Calculated properties

GGA-PBE run on spinel CdIn₂O₄, +2.4% biaxial strain parallel to (001), zero out-of-plane strain finished: E_strain = 12.63 meV per atom, mean biaxial stress (tension positive) = 5.819 GPa
SevenNet-0+D3(BJ) (machine-learned potential) run on Ge₆SiSn₅ (space group P3m1), (11-20) plane strained biaxially by -3% finished: E_strain = 8.631 meV per atom, mean biaxial stress (tension positive) = -1.579 GPa
GFN1-xTB (tight binding) run on Ge₃Si (space group P-6m2), [0001] axis strained uniaxially by -3% finished: E_strain = 7.869 meV per atom, applied uniaxial stress (σ > 0 for tension) = -3.542 GPa
LDA run on Mg2ZnO3 (space group P-3m1), +1% uniaxial strain along [0001] finished: E_strain = 0.894 meV per atom, applied uniaxial stress (σ > 0 for tension) = 3.104 GPa
rev-vdW-DF2 run on MoTe₄W (space group P-6m2), (0001) plane strained biaxially by -3% (remark: doubtful) finished: E_strain = 23.49 meV per atom
PBE+D4 run on CdO₂Zn (space group R3m), (11-20) plane strained biaxially by -0.5% finished: E_strain = 0.331 meV per atom, mean biaxial stress (tension positive) = -0.748 GPa
PET-OMat-S (machine-learned potential) run on Hf₂N₄TiZr (space group P2/m), (001) plane strained biaxially by -1.5% finished: E_strain = 6.670 meV per atom, mean biaxial stress (tension positive) = -6.406 GPa
rigid-ion Morse (force field) run on ZrO2 (space group Pca21), -1.5% biaxial strain in the (001) plane, other dimensions held finished: E_strain = 12.02 meV per atom, mean biaxial stress (tension positive) = -11.67 GPa